Calculated properties

Task: estimate the r²SCAN+rVV10 result for initially bare InP(110), after adsorbing 4.1 HF per nm² (1.47 nm² cell) (remark: a rebuilt layer, which a real surface needn't reach; from a provisional projection).
Answer: mean H-P ICOHP for added H bonded to 1 P -6.44 eV and ⟨ICOBI⟩(H–P), added H, CN_P = 1 0.96